ωB97X-D3(BJ) predicts that gaseous SiCl2(OtBu) (name: (tert-butoxo)dichlorosilicon) has a shortest Si-Cl distance (center to ligand) of 2.047 Å, a longest Si-Cl distance (center to ligand) of 2.067 Å, a Si-O distance of 1.618 Å, a Cl-Si-Cl angle of 108 degrees, a smallest Cl-Si-O angle of 106 degrees and a largest Cl-Si-O angle of 112 degrees.

ωB97X-D3(BJ) gives gaseous SiCl3(NH2)⁺ (doublet, cation of: aminotrichlorosilane) a shortest Si-Cl distance (center to ligand) of 1.978 Å, a longest Si-Cl distance (center to ligand) of 1.992 Å, a Si-N distance of 1.843 Å, a smallest Cl-Si-Cl angle of 115 degrees, a largest Cl-Si-Cl angle of 116 degrees and a smallest Cl-Si-N angle of 97 degrees.

ωB97X-D3(BJ) gives gaseous SiCl3I⁻ (doublet, anion of: trichloroiodosilane) a shortest Si-Cl distance (center to ligand) of 2.105 Å, a longest Si-Cl distance (center to ligand) of 2.183 Å, a Si-I distance of 2.742 Å, a smallest Cl-Si-Cl angle of 99 degrees, a largest Cl-Si-Cl angle of 103 degrees and a smallest Cl-Si-I angle of 99 degrees.

ωB97X-D3(BJ) predicts that gaseous SiCl4⁻ (doublet, anion of: silicon tetrachloride) has a shortest Si-Cl distance (center to ligand) of 2.108 Å, a longest Si-Cl distance (center to ligand) of 2.250 Å, a smallest Cl-Si-Cl angle of 97 degrees and a largest Cl-Si-Cl angle of 157 degrees.

ωB97X-D3(BJ) gives gaseous SiCl3(NCO)⁻ (doublet, anion of: trichloro(isocyanato)silane) a shortest Si-Cl distance (center to ligand) of 2.106 Å, a longest Si-Cl distance (center to ligand) of 2.246 Å, a Si-N distance of 1.754 Å, a smallest Cl-Si-Cl angle of 98 degrees, a largest Cl-Si-Cl angle of 158 degrees and a smallest Cl-Si-N angle of 95 degrees.

PBE0-D3(BJ) gives gaseous SiCl3(OCH2CF3) a shortest Si-Cl distance (centre to ligand) of 2.011 Å, a longest Si-Cl distance (centre to ligand) of 2.029 Å, a Si-O distance (centre to ligand) of 1.616 Å, an intrinsic atomic orbital charge on the central Si of 1.32 e and a Bader charge on the central Si of 3.06 e.

ωB97X-D3(BJ) gives gaseous SiCl2(NiPr2) (name: dichloro(diisopropylamido)silicon) a shortest Si-Cl distance (center to ligand) of 2.063 Å, a longest Si-Cl distance (center to ligand) of 2.077 Å, a Si-N distance of 1.705 Å, a Cl-Si-Cl angle of 106 degrees, a smallest Cl-Si-N angle of 109 degrees and a largest Cl-Si-N angle of 112 degrees.

ωB97X-D3(BJ) gives gaseous SiCl3(NMe2)⁻ (doublet, anion of: trichloro(dimethylamino)silane) a shortest Si-Cl distance (center to ligand) of 2.121 Å, a longest Si-Cl distance (center to ligand) of 2.286 Å, a Si-N distance of 1.744 Å, a smallest Cl-Si-Cl angle of 96 degrees, a largest Cl-Si-Cl angle of 155 degrees and a smallest Cl-Si-N angle of 97 degrees.

ωB97X-D3(BJ) gives gaseous SiCl3(acac)⁻ (doublet, anion of: (acetylacetonato)trichlorosilane) a shortest Si-Cl distance (center to ligand) of 2.116 Å, a longest Si-Cl distance (center to ligand) of 2.213 Å, a shortest Si-O distance (center to ligand) of 1.680 Å, a longest Si-O distance (center to ligand) of 1.737 Å, a smallest Cl-Si-Cl angle of 89 degrees and a largest Cl-Si-Cl angle of 120 degrees.

PBE0-D3(BJ) predicts that gaseous SiCl3(OPh) has a shortest Si-Cl distance (centre to ligand) of 2.017 Å, a longest Si-Cl distance (centre to ligand) of 2.028 Å, a Si-O distance (centre to ligand) of 1.618 Å, an intrinsic atomic orbital charge on the central Si of 1.32 e and a Bader charge on the central Si of 3.06 e.

ωB97X-D3(BJ) predicts that gaseous SiCl2(PH3)⁻ (doublet, in loosely held pieces, anion of: dichloro(phosphine)silicon) has a shortest Si-Cl distance of 2.207 Å and a Si-P distance of 3.532 Å.

ωB97X-D3(BJ) predicts that gaseous SiCl3(dmp)⁻ (doublet, anion of: trichloro(3-dimethylaminopropyl)silane) has a shortest Si-Cl distance (center to ligand) of 2.152 Å, a longest Si-Cl distance (center to ligand) of 2.322 Å, a Si-C distance (center to ligand) of 1.901 Å, a Si-N distance of 2.794 Å, a smallest C-Si-Cl angle of 95 degrees and a largest C-Si-Cl angle of 100 degrees.